{"formula": "amorphous Zn63In26Sn11 oxide", "xc": "r2SCAN+rVV10", "remark": "a learned potential made the glass; this method failed its lab check; its conductivities tend to be low", "kAF (T = 100 K) [W m-1 K-1]": 0.473, "kAF (T = 150 K) [W m-1 K-1]": 0.611, "kAF (T = 200 K) [W m-1 K-1]": 0.704, "kAF (T = 250 K) [W m-1 K-1]": 0.767, "kAF (T = 400 K) [W m-1 K-1]": 0.859, "kAF (T = 500 K) [W m-1 K-1]": 0.886}
{"formula": "amorphous In64Ga36 oxide", "xc": "r2SCAN+rVV10", "remark": "a learned potential made the glass; this method failed its lab check; its conductivities tend to be low", "kAF (T = 600 K) [W m-1 K-1]": 0.910}